WC in P-6m2, WC-type structure, in tension along [10-11], other stresses relaxed / r2SCAN meta-GGA / true stress at 13.8% elongation: 47.4 GPa / true stress at 15% elongation: 45.9 GPa
α-cristobalite SiO2(101) with 4.9 single silanols per nm², those unreacted O-H bonds that were held in place (5 per cell) around the step O-HfCl2(OH)* + H2O → O-HfCl(OH)2* + HCl (earlier: HfCl4 binds at O-H and loses Cl as HCl, then H2O replaces the grafted group's Cl with OH, releasing HCl), 1.6 nm² cell / finite-field PBEsol (remark: not checked against measurements; each bond is taken as a local mode) / total integrated IR intensity of their stretching bands before the step (out-of-plane polarization): 211 km/mol
ZnO, complex formed by an O vacancy and a Cu-for-Zn substitution, charge 0, spin 1/2, about Cs symmetry, nucleus: Zn with 3 O at 2.00 to 2.01 Å, 2.99 Å from the atom with the most spin / HSE06 hybrid DFT (remark: this charge is never the stable one; the isotropic part lacks core polarization) / ⁶⁷Zn principal hyperfine coupling constant (smallest in magnitude): -2.36 MHz / principal component of A(⁶⁷Zn) with the second-largest absolute value: -3.11 MHz / largest-magnitude principal value of the ⁶⁷Zn hyperfine tensor: -3.20 MHz
wurtzite AlN in P63mc, Zn on Al's site next to interstitial H, net spin 1 μB at charge -1 and 0 μB at charge -2 / r2SCAN meta-GGA (remark: one charge is never the lowest (negative U); the pair isn't bound at some charges; such values missed their lab check) / Franck–Condon shift dFC in charge state -1, from the geometry of charge state -2: 1.10 eV / Huang–Rhys factor for lattice relaxation after the charge-state change -2 → -1, evaluated in charge state -1: 17 / effective phonon energy at charge -1, -1/-2 configuration coordinate: 59 meV / Franck–Condon shift dFC in charge state -2, from the geometry of charge state -1: 1.44 eV / Huang–Rhys factor for lattice relaxation after the charge-state change -1 → -2, evaluated in charge state -2: 19 / effective phonon energy at charge -2, -1/-2 configuration coordinate: 72 meV
substrate-free film of 8 cation planes cut parallel to (100) from a halite-type GaN crystal (Fm-3m), 2×2 supercell, 2 HF adsorbed on each surface per 36 Å² cell / one-shot HSE06 on r2SCAN+rVV10 orbitals and geometries (remark: not checked against measurements) / parent-phase energy above bulk wurtzite (P63mc): 971.7 meV per cation
sinoite (Si2N2O), complex formed by a N vacancy and an Al-for-Si substitution, most stable geometry for each charge state / HSE06 hybrid DFT (remark: the supercell may bias an open shell's anisotropy; not checked against measurements) / lowest eigenvalue of the elastic dipole tensor in charge state -1, with the Fermi level at the VBM (positive for lattice expansion): -5.2 eV / intermediate principal value of the elastic dipole tensor (positive = expansive) for charge state -1, Fermi level at the VBM: 7.0 eV / maximum principal elastic dipole, charge -1, EF − E_VBM = 0 (positive for expansion): 14.4 eV
amorphous InGaO_x (In/Ga = 2/1), Ga atom (neighbours O at 1.82, 1.85 and 1.86 Å; H at 1.63 Å; nearest metal Ga at 3.10 Å; 1.63 Å from the defect) at an O vacancy holding two H (charge 0; as two H on metals; the missing O was bonded to 2 In and 2 Ga; nearest metals Ga at 2.0 Å, Ga at 2.0 Å, In at 2.6 Å, In at 2.6 Å and Ga at 3.5 Å) / HSE06 on r2SCAN geometries (remark: such values missed their lab check; a learned potential made the glass) / ⁷¹Ga QCC (C_Q): 13.0 MHz / EFG tensor asymmetry: 0.60
t-Hf0.5Zr0.5O2 (001) slab in vacuum (P42/nmc, 6 cation layers), orientation given for a 3.6 Å × 3.6 Å × 5.2 Å cell, alternating hafnium and zirconium planes, biaxial strain ε = +1.5%, bare surfaces / r2SCAN+rVV10 (remark: not checked against measurements; it may have no barrier to the lower form; only metastable) / magnitude of the cation off-centring relative to the anions, parallel to the surface, at the centre of the film: 0.056 Å / mid-film cation–anion polar displacement (out-of-plane magnitude): 0.000 Å
the reaction (CH3)2NNH2* → CH3N(CH2)NH2* + H* on Mo(110) precovered with 10.7 O per nm², 1.12 nm² cell / harmonic transition-state theory on optB88-vdW//rev-vdW-DF2 (remark: the same calculation in rev-vdW-DF2 missed its lab check on clean surfaces' barriers; the layer rearranges into a higher form than its reference, and a lower one may exist; the layer has a lower arrangement that the search missed; the barrier may be too high, as the path starts above the reactants' lowest state; may be too fast, as any rise to the separated fragments isn't counted) / log10 of the forward rate constant in s⁻¹ at 200 °C: -3.5 / log10 of the forward rate constant in s⁻¹ at 300 °C: -0.7 / log10 of the forward rate constant in s⁻¹ at 400 °C: 1.3
amorphous GaZnO_x (Ga/Zn = 1/1), Ga atom (bonded to 4 O; 1.63 Å from the defect) at an O vacancy (charge +2; the missing O was bonded to 2 Ga and 1 Zn; nearest metals Ga at 1.6 Å, Ga at 2.0 Å, Zn at 2.0 Å, Zn at 3.0 Å and Zn at 3.4 Å) / r2SCAN meta-GGA (remark: such values missed their lab check; a learned potential made the glass; includes a lasting rearrangement of the glass) / ⁷¹Ga QCC (C_Q): 15.8 MHz / EFG tensor asymmetry: 0.28
interstitial hydrogen near the SiO2-on-Si0.5Ge0.5(001) interface, Si0.5Ge0.5 strained to Si, amorphous SiO2 layer, 0.9 Å away from interface 2, bonded to 1 oxygen when the charge is +1 and to 1 silicon when it is -1 / r2SCAN meta-GGA (remark: one site in one model; one charge is only metastable; its rebonding leaves an atom further out short of a bond; the same calculation in HSE06 missed its lab check) / ε(+1/0) − E_VBM, Si0.5Ge0.5: -0.07 eV
an O vacancy holding one H in amorphous In-W oxide (In:W = 5:1), mean over sites, Fermi level at the conduction band minimum, against ½O2 and ½H2 / HSE06 hybrid DFT (remark: a learned potential made the glass; not checked against measurements; single trapped electrons weren't searched, and may be lower in hybrids) / ΔEf (charge +1): 3.26 eV